KLiCrO4 [I-4], +2% biaxial strain in the (001) plane, other dimensions held by PBEsol => energy relative to the unstrained cell 1.934 meV/atom, mean in-plane stress, positive in tension 1.130 GPa
Pb6SSeTe4 [Cm, No. 8], -2% biaxial strain in the (100) plane by r2SCAN => energy relative to the unstrained cell 8.226 meV/atom, mean in-plane stress, positive in tension -2.147 GPa
UCo4Sn [F-43m], +1% uniaxial strain along [111] by PET-OMat-S (machine-learned potential) => energy relative to the unstrained cell 0.655 meV/atom, uniaxial stress, positive in tension 1.547 GPa
Cu2Pd8Fe [C2/m, No. 12], +1% biaxial strain in the (001) plane by MACE-MPA-0 (machine-learned potential) => energy relative to the unstrained cell 2.094 meV/atom, mean in-plane stress, positive in tension 2.256 GPa
Al4Zr2C5 [R-3m], +0.75% biaxial strain in the (10-10) plane by MACE-MPA-0 (machine-learned potential) => energy relative to the unstrained cell 1.542 meV/atom, mean in-plane stress, positive in tension 2.675 GPa
diantimony tritelluride [R-3c, No. 167], +2% uniaxial strain along [1-100] by PBEsol => energy relative to the unstrained cell -1.271 meV/atom, uniaxial stress, positive in tension 0.164 GPa
SnTe2 [Pa-3], -1.5% biaxial strain in the (111) plane by PBEsol => energy relative to the unstrained cell 0.408 meV/atom, mean in-plane stress, positive in tension -0.132 GPa
yttrium hexaboride [Pm-3m, No. 221], +3% uniaxial strain along [111], other dimensions held by PET-MAD-S 1.6 (machine-learned potential) => energy relative to the unstrained cell 5.805 meV/atom, uniaxial stress, positive in tension 6.231 GPa
PbHfO3 [Ima2], +4.5% shear strain between [001] and [010] by PET-MAD-S 1.6 (machine-learned potential) => energy relative to the unstrained cell 4.757 meV/atom, shear stress 2.240 GPa
V7Ta [I4/mmm, No. 139], +3% shear strain between [001] and [100] by SevenNet-l3i5 (machine-learned potential) => energy relative to the unstrained cell 1.574 meV/atom, shear stress 1.194 GPa
Zr2HfSe6 [P-31c, No. 163], +1% biaxial strain in the (0001) plane by PET-MAD-S 1.6+D3(BJ) (machine-learned potential) => energy relative to the unstrained cell 2.019 meV/atom, mean in-plane stress, positive in tension 1.283 GPa
HfZr2Pd4As4 [Pm], +0.75% uniaxial strain along [001] by r2SCAN => energy relative to the unstrained cell 0.507 meV/atom, uniaxial stress, positive in tension 1.245 GPa
ordered Hf1.5Zr0.5Ni2GaSb [C2, No. 5], -2.4% uniaxial strain along [001] by r2SCAN => energy relative to the unstrained cell 7.718 meV/atom, uniaxial stress, positive in tension -5.841 GPa
In3Pd4Co [P2/m, No. 10], +0.8% biaxial strain in the (001) plane by PET-OMat-S (machine-learned potential) => energy relative to the unstrained cell 0.562 meV/atom, mean in-plane stress, positive in tension 0.688 GPa
ordered Hf1.5Ti0.5N [Amm2, No. 38], +1% biaxial strain in the (001) plane by r2SCAN (remark: doubtful) => energy relative to the unstrained cell 4.010 meV/atom
GaCo3Fe2 [P-3m1, No. 164], +3% biaxial strain in the (0001) plane, other dimensions held by PBEsol (remark: doubtful) => energy relative to the unstrained cell 28.94 meV/atom
URbO3Cl [P2_1/m, No. 11], +2% uniaxial strain along [100] by r2SCAN => energy relative to the unstrained cell 1.073 meV/atom, uniaxial stress, positive in tension 0.803 GPa
Ti9O17 [P-1], +2% biaxial strain in the (010) plane by PET-OMat-S (machine-learned potential) => energy relative to the unstrained cell 8.367 meV/atom, mean in-plane stress, positive in tension 5.929 GPa
wurtzite indium mononitride, +1.12% shear strain between [1-100] and [11-20] by optPBE-vdW => energy relative to the unstrained cell 0.308 meV/atom, shear stress 0.562 GPa
TaTiO4 [I-4m2, No. 119], -0.8% biaxial strain in the (001) plane by MACE-MPA-0 (machine-learned potential) => energy relative to the unstrained cell 1.368 meV/atom, mean in-plane stress, positive in tension -2.165 GPa
Pt3V2 [Immm, No. 71], +1.5% biaxial strain in the (100) plane by MACE-MPA-0 (machine-learned potential) => energy relative to the unstrained cell 9.095 meV/atom, mean in-plane stress, positive in tension 6.559 GPa
PtHf3Se8 [P-3m1, No. 164], -1.5% biaxial strain in the (0001) plane by rev-vdW-DF2 => energy relative to the unstrained cell 5.352 meV/atom, mean in-plane stress, positive in tension -2.264 GPa
Ge2ZrF8 [C2/m], +0.5% uniaxial strain along [010] by r2SCAN+rVV10 => energy relative to the unstrained cell -0.054 meV/atom, uniaxial stress, positive in tension 0.565 GPa
TiUCsTe5 [Pmma, No. 51], +2.4% biaxial strain in the (001) plane by r2SCAN (remark: doubtful) => energy relative to the unstrained cell 5.816 meV/atom